Simulation summary

crystal	symmetry	method	result
Ga2SnVO4	P-1	r²SCAN+U+rVV10	formation energy -1.89 eV/atom
Na4Fe2Mo3O14	R3m	r²SCAN+U	volume 13.6 Å³/atom